PBEsol predicts that TiN: the TiN(001) surface with 1 O, 1 Si, 2 Ti and 2 H added, and 1 N removed, structure 3c1cf8 has an energy relative to the initial configuration of -3.00 eV.
PBEsol gives Si: silicon with 3 Au added and 1 Si removed, in charge state −1, structure f05bed an energy relative to the initial configuration of -0.72 eV.
DFT-r2SCAN predicts that HfO2: monoclinic HfO2 with 1 O and 4 H added, in charge state +2, structure f694bc has an energy relative to the initial configuration of -0.77 eV.
PBEsol predicts that SiO2: α-quartz with 1 N added and 2 O removed, in charge state +1, structure b55d70 has an energy relative to the initial configuration of -0.24 eV.
PBEsol gives Ru: the Ru(0001) surface with 3 N and 2 H added, structure c25df6 an energy relative to the initial configuration of -0.23 eV.
PBEsol predicts that the +2 charge state of defect configuration 500890 in 4H-SiC (3 Cl and 1 Si added) has an energy relative to the initial configuration of 1.93 eV.
DFT-r2SCAN predicts that GaN: GaN with 2 C and 1 Si added, and 1 Ga and 1 N removed, in charge state +2, structure 1a5408 has an energy relative to the initial configuration of -1.06 eV.
DFT-r2SCAN predicts that Ge: germanium with 4 O and 1 Sn added, and 1 Ge removed, structure 1abbd4 has an energy relative to the initial configuration of -0.66 eV.
DFT-r2SCAN gives the defect complex in MgO obtained by removing 2 Mg and adding 1 B, 1 O and 2 H (q = −1, configuration 446801) an energy relative to the initial configuration of -1.20 eV.
PBEsol predicts that ZrO2: monoclinic ZrO2 with 2 Al and 1 O added, and 2 Zr removed, in charge state −1, structure a6a5e4 has an energy relative to the initial configuration of -0.05 eV.
PBEsol gives InP: the InP(110) surface with 2 O and 1 S added, structure c39dc3 an energy relative to the initial configuration of -3.01 eV.